First-principles data

r2SCAN+rVV10 run on Rb2Se2 (P-62m) finished: net spin moment = 0.00 Bohr magnetons per atom
r2SCAN run on Be2Pt2Ca (I4/mmm) finished: net spin moment = 0.00 Bohr magnetons per atom
r2SCAN+rVV10 run on Li3BN2 (C2/c) finished: net spin moment = 0.00 Bohr magnetons per atom
r2SCAN run on MgLiBS3 (P6322) finished: net spin moment = 0.00 Bohr magnetons per atom
r2SCAN run on LaN3 (C2/m) finished: net spin moment = 0.00 Bohr magnetons per atom
r2SCAN run on CuNi3 (Pm-3m) finished: net spin moment = 0.43 Bohr magnetons per atom
r2SCAN run on WO3 (P6mm) finished: net spin moment = 0.00 Bohr magnetons per atom
r2SCAN+rVV10 run on AlCsTe2 (I4/mcm) finished: net spin moment = 0.00 Bohr magnetons per atom
r2SCAN run on Al2Ba (Fd-3m) finished: net spin moment = 0.00 Bohr magnetons per atom
r2SCAN+rVV10 run on Pb2SrCl6 (P-62m) finished: net spin moment = 0.00 Bohr magnetons per atom
r2SCAN+rVV10 run on CrHgRbO4 (C2/m) finished: net spin moment = 0.00 Bohr magnetons per atom
r2SCAN run on RhCuZn2 (Fm-3m) finished: net spin moment = 0.00 Bohr magnetons per atom
r2SCAN+rVV10 run on Zr3ThSe6 (C2/m) finished: net spin moment = 0.00 Bohr magnetons per atom
r2SCAN+rVV10 run on CsYHgSe3 (Cmcm) finished: net spin moment = 0.00 Bohr magnetons per atom
r2SCAN run on TmPb2SbO6 (R-3) (remark: 4f moments left out) finished: net spin moment = 0.00 Bohr magnetons per atom
r2SCAN run on BiLaO3 (P21/c) finished: net spin moment = 0.00 Bohr magnetons per atom
r2SCAN run on SnPtIr5Ti (P4/mmm) finished: net spin moment = 0.00 Bohr magnetons per atom
r2SCAN run on ZnMoO6Te (R3) finished: net spin moment = 0.00 Bohr magnetons per atom
r2SCAN run on Zn2Ba2As2O (C2/m) finished: net spin moment = 0.00 Bohr magnetons per atom
r2SCAN run on Cu2P2SeS (P21/m) finished: net spin moment = 0.00 Bohr magnetons per atom
PBEsol run on AlBe2AgS4 (R3m) finished: net spin moment = 0.00 Bohr magnetons per atom
r2SCAN run on Ni4CaB4 (P42/nmc) finished: net spin moment = 0.00 Bohr magnetons per atom
r2SCAN+rVV10 run on KRu2As2 (I4/mmm) finished: net spin moment = 0.00 Bohr magnetons per atom
r2SCAN run on PdHf2Sb3 (P-4m2) finished: net spin moment = 0.00 Bohr magnetons per atom